DFT results

Q: What does r2SCAN + transition-state theory with r2SCAN vibrations give for cubic AlMo3 [Pm-3n, cubic] (0.2 at.% excess Al) (remark: this method missed its lab check on diffusion in compounds; a lower path may exist)?
A: The local Arrhenius slope at 300 °C, as an activation energy, of the net-transport (not tracer) diffusivity of Mo is 4.44 eV, the log10 of the mass-transport (non-tracer) diffusion coefficient of Mo in cm²/s at 100 °C is -61.7, the log10 of the mass-transport (non-tracer) diffusion coefficient of Mo in cm²/s at 300 °C is -40.7, the log10 of the mass-transport (non-tracer) diffusion coefficient of Mo in cm²/s at 400 °C is -34.9, the D0 of Mo for net transport (not tracer diffusion) is 0.02 cm²/s and the activation volume ΔV* of the net-transport diffusion coefficient of Mo (not the tracer coefficient) is 0.65 atomic volumes.

Q: What does PBEsol + transition-state theory with r2SCAN vibrations give for monoclinic Mo3Al8 [C2/m, monoclinic] (stoichiometric crystal, cell with β = 101°) (remark: the same calculation in r2SCAN missed its lab check on diffusion in compounds; a lower path may exist)?
A: The Arrhenius activation energy of the a-axis net-transport diffusion coefficient (not the tracer one) of Mo at 300 °C is 5.01 eV, the log10 D_Mo (cm²/s) at 100 °C, ∥ a, net transport, not tracer is -66.4, the log10 D_Mo (cm²/s) at 300 °C, ∥ a, net transport, not tracer is -42.8 and the log10 D_Mo (cm²/s) at 400 °C, ∥ a, net transport, not tracer is -36.3.

Q: What does PBEsol + transition-state theory with r2SCAN vibrations give for Mo5Si3 [I4/mcm] (0.2 at.% excess Si) (remark: the same calculation in r2SCAN missed its lab check on diffusion in compounds; a lower path may exist)?
A: The local Arrhenius slope −kB ∂ln D/∂(1/T) at 300 °C for net-transport, non-tracer D of Mo within the basal plane is 4.96 eV, the log10 D of Mo (D in cm²/s, net transport, not tracer) at 100 °C, perpendicular to the c axis is -69.6, the log10 D of Mo (D in cm²/s, net transport, not tracer) at 300 °C, perpendicular to the c axis is -46.6 and the log10 D of Mo (D in cm²/s, net transport, not tracer) at 400 °C, perpendicular to the c axis is -40.0.